optB88-vdW//rev-vdW-DF2 gives the reaction MoH2(cyclo[CCHCHCHCH])(Cp)* → MoH2(Cp)* + cyclo[CCHCHCHCH]* on Si-terminated hexagonal MoSi2(10-11) (remark: this method puts whole depositions too far uphill) an energy of reaction with all species adsorbed separately of -0.75 eV. transition-state theory on RPBE with r2SCAN+rVV10's prefactor predicts that an individual Zn atom on the (0001) surface of Mg (remark: the same calculation in r2SCAN+rVV10 missed its lab check on barriers; the prefactor is assumed, and may be tenfold off) has a Γex per path for adatom exchange with a surface atom at 25 °C of 720 s⁻¹, a Γex per path for adatom exchange with a surface atom at 100 °C of 55000 s⁻¹, a Γex per path for adatom exchange with a surface atom at 250 °C of 7.6e+06 s⁻¹ and a Γex per path for adatom exchange with a surface atom at 400 °C of 1.2e+08 s⁻¹. r2SCAN+rVV10 on rescaled PBEsol geometries predicts that the [01-1]-oriented step edge, as found on vicinal surfaces inclined toward (111), on the (211) face of W [Im-3m, #229] (non-reconstructed (322) vicinal slab, 1 ML step height, 9.1 Å terrace width) (remark: this method missed its lab check; not converged with the slab's thickness or the k-mesh; run without spin, though a magnetic state lies lower; depends on the convention for the terraces' area, here their perpendicular projection) has a step formation energy E_step per unit cell along the step of 459 meV and a step line energy of 102.4 meV/Å. CCSD(T) with measured sublimation enthalpies and rev-vdW-DF2's formation energy of the solid gives the reaction 3 [AlCl3]2(g) + 1/2 [ScBr3]2(g) + 6 H2(g) → Al3Sc(s) + 3 AlBrCl2(g) + 12 HCl(g) a 298 K reaction enthalpy of 16.89 eV. r2SCAN+rVV10 gives the removal of one surface atom as SiCl(g) on Cl adsorbed on clean Si(111)-2×2 (adatom and rest-atom structure), 2.6 atoms/nm² (surface area of 1.53 nm² per cell) (remark: not checked against measurements; a rebuilt layer, which a real surface needn't reach; an upper bound) an energy of removal at the most favourable site found, using surface ligands where any are needed of 4.66 eV. ωB97M-V//ωB97X-D3(BJ) predicts that the reaction RuCl4(g) + Si2Cl6(g) → Ru(SiCl3)Cl3(g) + SiCl4(g) (remark: not checked against measurements; a ground state's spin is unsure) has a ΔHr(T = 298 K) of -143.7 kJ/mol, a ΔrG(100 °C, 1 bar) of -140.2 kJ/mol, a ΔrG(200 °C, 1 bar) of -139.9 kJ/mol, a ΔrG(300 °C, 1 bar) of -139.8 kJ/mol and a ΔrG(400 °C, 1 bar) of -139.7 kJ/mol. optB88-vdW//rev-vdW-DF2 gives an adlayer of Me-amd on Al-terminated NiAl(100) (1.49 nm² cell, Me-amd: N,N'-dimethylacetamidinate) (remark: not checked against measurements; a forced packing, past saturation) a coverage-dependent average formation energy per adsorbate, θ = 4.7 nm⁻², relative to CH4, NH3 and H2 in the gas phase of 3.16 eV. LDA on r2SCAN+rVV10 geometries predicts that a short-circuited LaNiO3(001)/HfO2(001)/LaNiO3(001) capacitor with a polar Pca2_1 film and LaO-terminated electrodes (8-cation-plane film, cubic perovskite LaNiO3 lattice-matched to the film, atomically abrupt single-domain model, cubic fluorite (Fm-3m) reference for P) (remark: the same calculation in r2SCAN+rVV10 missed its lab check; the electrode is strained by up to 6.6%; an electrode reconstructed; includes any change in the interface's bonding) has an electron barrier change ΔΦn upon polarization switching (away from the electrode minus toward it) of 0.34 eV. r2SCAN predicts that Al on Si's site next to a vacancy of N in β-Si3N4 [P63/m] (on the N site with 3 Si neighbours at a mean 1.73 Å, net spin 1 μB at charge +1 and 0 μB at charge 0) (remark: one charge is never the lowest (negative U); one charge would lose its carrier to a band; such energies were too low in their lab check) has a vertical PL energy, conduction band electron captured by the defect at q = +1 of 3.48 eV and an optical ionization energy (vertical) for hole detrapping from charge +1 of 1.51 eV. rev-vdW-DF2 gives Zn adatom on Rh(111) precovered with 15.9 Zn atoms per nm² (in-plane cell area 1.01 nm²) a d_min(Zn_ads-Zn_surf) of 2.63 Å. RPBE//rev-vdW-DF2 gives CH3CH2I* → CH3CHI* + H* on Ru(0001) precovered with 4.9 I/nm² (in-plane cell area 1.02 nm²) (remark: not checked against measurements) an energy of reaction with all species adsorbed separately of 1.01 eV. HSE06 ΔSCF gives a Si atom (bonded to 4 O at 1.57 to 1.71 Å; 2.6 Å from the defect's centre; 0.5 Å into the amorphous Hf0.5Zr0.5O2 from the SiO2/Hf0.5Zr0.5O2 interface nearest the channel's lower face) at an O vacancy (charge +2; 1.7 Å into the amorphous SiO2 from the SiO2/Hf0.5Zr0.5O2 interface nearest the channel's lower face) in a stack of Hf0.5Zr0.5O2/SiO2 bilayer on (001) silicon (remark: atoms' shifts narrowly missed their lab check; one small model of the interface; the frozen core made Si's shifts 12% too large in test molecules) a Si 2p chemical shift relative to the same atom in the absence of the defect of 0.45 eV. HISS gives a Si dangling bond back-bonded to three Si atoms near the Al2O3/Si(001) interface (0.5 Å into the Si from interface 2, the lower (001) face of Si against Al2O3, total charge 0, reaction: Si• + NH3 → Si-NH2 + H) (remark: one path at one site in one model; the bonds that change differ from those named; the end is hardly a minimum; the products have a lower arrangement; not checked against measurements) a reverse barrier of 0.03 eV. r2SCAN+rVV10 predicts that ZrO2:Ga (Pca2₁, 12.5% cation-site substitution, 3.12% of O sites vacant for charge balance) (εxx = εyy = 0% referred to the polar phase's (111) plane, this phase's own lowest-energy orientation, one SQS realization, Zr28Ga4O62) (remark: the best-oriented polar phase is strongly distorted) has an average QTAIM atomic charge of Ga of 2.00 e, an average QTAIM atomic charge of Zr of 2.68 e and an average QTAIM atomic charge of O of -1.34 e. r2SCAN with HSE06 band edges predicts that Co_i in Mg1 Se4 Zn3 [P-43m, #215] (chemically ordered alloy) (remark: a lower state may be missing) has an E_ZPL (electron capture, initial charge +2) of 1.95 eV, a relaxation energy for electron capture in charge state +2 of 0.50 eV and a luminescence band width at room temperature for capture of an electron by the defect with charge +2 of 0.39 eV. HSE06 predicts that Ni on Ti's site in rutile TiO2 [P42/mnm] (charge +2, spin 1, about Cs symmetry, nucleus: O with 1 Ni at 1.86 Å and 2 Ti at 2.20 to 2.22 Å, with the most spin, mean of 2 alike) (remark: a lower, rearranged state exists; the ground state is unsure) has a ¹⁷O isotropic hyperfine coupling constant of -27.9 MHz, an anisotropic ¹⁷O hyperfine coupling constant b (A∥ = a + 2b) of -65.6 MHz, a nuclear quadrupole coupling constant of ¹⁷O of -12.2 MHz, an EFG asymmetry parameter η of 0.76, a N↑ − N↓ in the atom's Voronoi cell of 0.910 electrons and a local s-channel spin population (PAW-sphere projection) of 0.013 electrons. HISS gives Ta_Al in sapphire (Al2O3) (spin-polarized, total moment 2 μB at charge state 0 and 3 μB at charge state -1) (remark: this method missed its lab check) an acceptor level (0/1-) above Ev of 7.48 eV and an acceptor level (0/1-) below Ec of 1.97 eV. ωB97M-V/SMD//B3LYP-D4 gives the first intermediate in the aqueous cleavage of the Sn-O bond of SnF3-OSi(OH)3 (a cluster model of a silicate of Sn) by HF2⁻ (3 further explicit waters, etchant at 1 mol/L, a path on which the metal first binds the new group; at this point: with the bond whole and a new group other than water on the metal) a bond order (Wiberg) of the Sn–O linkage to the departing fragment of 0.50, a charge of the central Sn in Knizia's intrinsic atomic orbital scheme of 2.11 e and a leaving O atom charge (IAO) of -1.03 e. r2SCAN predicts that interstitial-type H defect near the interface of an orthorhombic HfO2(100) layer on non-crystalline Al2O3 (6.3 Å deep on the o-HfO2 side of interface 2, +1 charge state bonded to 1 O, -1 charge state bonded to 2 Hf) (remark: one site in one model; a metastable level in HSE06; the H stays a proton, with its electrons on the stack's own atoms; its depth differs with its charge; the same calculation in HSE06 missed its lab check) has an Et − EV (+1/0, o-HfO2) of 4.75 eV. r2SCAN on HSE06 geometries predicts that the (Ti_Zr–N_O) defect complex in monoclinic ZrO2 (charge 0, spin 1/2, on the O site with 3 Zr at a mean 2.09 Å, about C1 symmetry, nucleus: Ti with 6 O at 1.86 to 2.35 Å and 1 N at 1.96 Å, part of the defect, 1.96 Å from the atom with the most spin) (remark: this charge is never the stable one) has a N↑ − N↓ in the atom's Voronoi cell of -0.030 electrons. r2SCAN+rVV10 gives the reaction (O)2GaMe* + H2O → (O)2Ga(OH)* + CH4 (co-reactant's ligand exchange; following O-H* + GaMe3 → O-GaMe2* + CH4 and then O-H* + O-GaMe2* → (O)2GaMe* + CH4; the grafted Ga is bonded to two O of the surface) on OH-terminated amorphous SiO2 (4.1 OH nm⁻²) (in-plane supercell area of 1.45 nm²) (remark: this method missed its lab check on barriers; one patch of a glass that a learned potential made) a transition-state energy above the adsorbed reactants of 1.68 eV, a transition-state energy relative to the separated reactants of 0.59 eV and an activation barrier for the reverse reaction, starting from the adsorbed products of 1.38 eV. LDA on r2SCAN+rVV10 geometries predicts that a shorted MIM capacitor with a wurtzite AlN(0001) dielectric and Pt(111) electrodes (8 cation planes thick, fcc Pt strained to fit the film, abrupt single-domain model, with 1/3 N added for each outermost cation at its top interface, at the bottom electrode) (remark: the same calculation in r2SCAN+rVV10 missed its lab check; an electrode reconstructed; includes any change in the interface's bonding) has an electron barrier change ΔΦn upon polarization switching (away from the electrode minus toward it) of 0.01 eV. HSE06 on r2SCAN geometries gives an O atom (bonded to 1 In and 2 Ga; 2.43 Å from the defect) at interstitial H (charge -1; as a hydroxyl; nearest metals Ga at 2.4 Å, Ga at 2.7 Å, Ga at 2.7 Å, In at 2.7 Å and In at 2.8 Å) in amorphous oxide with a metal composition of In:Ga:Zn = 1:3:2 (remark: such values missed their lab check; a learned potential made the glass; metals trap two of the electrons, and in HSE06 such forms are almost never as stable as charge +1) a nuclear quadrupole coupling constant C_Q of ¹⁷O of 4.52 MHz. r2SCAN ΔSCF on r2SCAN+rVV10 geometries predicts that a C atom (in C4F3; bonded to C and F, and to O of the surface; C-C 1.34 Å, C-F 1.36 Å, C-surface O 1.26 Å) of reacted hexafluorobutadiene (split into 3 × F (on La) and C4F3 (on La and O)) on adsorbate-free hexagonal La2O3(0001) (surface concentration Γ = 0.83 nm⁻²) (remark: its lab check passed, but had no case like this; other products may be lower; a little less sure, as it converged slowly) has a C 1s binding energy (referenced to the vacuum level of the adsorbate-free surface, calibrated to one measured line) of 293.82 eV.